Calculated properties

Formula  Symmetry  Functional  L*  CIELAB a*  Yellowness (b*)  C*
Au3AlBi2  Pm  r²SCAN  89  0.00  1  1
Ca2AgAu3Zn4  P-4m2  r²SCAN  89  1  2  2
Li4Ba2GeSi  Pmm2  r²SCAN  72  -1  -2  2
CaCuZnSi2  I-4m2  r²SCAN  71  1  -4  4
Nb3Zn3N  Fd-3m  r²SCAN  77  -1  4  4
ordered In0.4Ga0.4Al0.2  P4/mbm  r²SCAN  95  0.00  0.00  0.00
Nb6NiIr  Pm-3  r²SCAN  85  0.00  0.00  0.00
Mg3Pd4Au  Pmmm  r²SCAN  82  0.00  3  3
La3Rh2(CN)2N  I4/mmm  r²SCAN  64  -2  -5  5
TiNb5Mo6  Immm  r²SCAN  79  2  -1  2
NaLuCu2P2  P-3m1  r²SCAN  73  -5  11  12
Ca3Al5  Cmcm  r²SCAN  81  0.00  -1  1